First-principles data

At the r²SCAN, against HSE06's band edges level, As on Se's site in Zn2Al2Se5 (C2) shows a donor ionization energy of 2.03 eV, a trap depth of the deepest defect level, relative to the nearest band edge of 1.34 eV, an acceptor CTL w.r.t. VBM of 1.61 eV, a classical energy barrier to non-radiative capture at the defect of 0.57 eV and an acceptor-related photoluminescence band maximum ħω_max of 1.09 eV. According to r²SCAN+rVV10, against HSE06's band edges, interstitial H in PbSnI6 (P-3m1) has a donor ionization energy of 0.98 eV and a trap depth of the deepest defect level, relative to the nearest band edge of 0.95 eV.